the reaction AlH3(N(CH3)3)* → AlH3* + N(CH3)3* on Mo(110) precovered with 10.7 F per nm², 1.12 nm² cell
functional: rev-vdW-DF2
remark: this method missed its lab check on clean surfaces' barriers; the layer has a lower arrangement that the search missed; the barrier may be too high, as the path starts above the reactants' lowest state; the layer rearranges into a higher form than its reference, and a lower one may exist; only an estimate, as no saddle converged
energy of the activated complex relative to the reactant in the gas phase: -1.47 eV

the reaction SiH3N(C(CH3)(NCH3))(CH3)* → Me-amd* + SiH3* on Ru(10-11), Me-amd: N,N'-dimethylacetamidinate
functional: r2SCAN+rVV10//rev-vdW-DF2
remark: the same calculation in rev-vdW-DF2 missed its lab check; it probably has a faster way to split; only an estimate, as no saddle converged; a reactant or product has no intact minimum
energy of the activated complex relative to the reactant in the gas phase: -0.68 eV

the reaction Rh(CH2CHCH2)3* → Rh(CH2CHCH2)2(CH2CHCH)* + H* on Rh(111) precovered with 5.1 O per nm², 1.57 nm² cell
functional: r2SCAN+rVV10//rev-vdW-DF2
remark: the same calculation in rev-vdW-DF2 missed its lab check on clean surfaces' barriers; any barrier to entering the layer is left out; the slab's lower magnetic state isn't used
energy of the activated complex relative to the reactant in the gas phase: -0.92 eV

the reaction MoO2Br2* → MoO2Br* + Br* on Si-terminated tetragonal MoSi2(112) precovered with 12.1 O per nm², 1.24 nm² cell
functional: r2SCAN+rVV10//rev-vdW-DF2
remark: the same calculation in rev-vdW-DF2 missed its lab check on clean surfaces' barriers; the layer has a lower arrangement that the search missed; the surface itself rearranges; the layer rearranges into a higher form than its reference, and a lower one may exist; may include a further rebuilding of the surface
energy of the activated complex relative to the reactant in the gas phase: -0.24 eV

reaction Al(CH3)2Cl* → Al(CH3)2* + Cl* on Al-terminated θ-CuAl2(001) precovered with 2.2 acac per nm², 1.83 nm² cell, acac: acetylacetonate
functional: r2SCAN+rVV10//rev-vdW-DF2
remark: the same calculation in rev-vdW-DF2 missed its lab check on clean surfaces' barriers; the layer has a lower arrangement that the search missed; the saddle has no imaginary mode on a rigid slab; the surface itself rearranges; any barrier to entering the layer is left out
energy of the activated complex relative to the reactant in the gas phase: -0.78 eV

Ir(111) surface step NH3(a) → NH2(a) + H(a) (1.2 MeCp/nm² preadsorbed), 1.61 nm² cell
functional: r2SCAN+rVV10//rev-vdW-DF2
remark: the same calculation in rev-vdW-DF2 missed its lab check on clean surfaces' barriers; any barrier to entering the layer is left out
energy of the activated complex relative to the reactant in the gas phase: 0.09 eV

reaction Ti(N(CH3)2)2Cl2* → Ti(N(CH3)2)Cl2* + N(CH3)2* on Si-terminated C54-TiSi2(111) precovered with 17.6 Si per nm², 1.36 nm² cell
functional: rev-vdW-DF2
remark: this method missed its lab check on clean surfaces' barriers; the layer has a lower arrangement that the search missed; the saddle has no imaginary mode on a rigid slab; counts from the reactant's rearranged layer; the search may have missed a lower arrangement of the layer; DFT didn't follow the whole path
energy of the activated complex relative to the reactant in the gas phase: -0.74 eV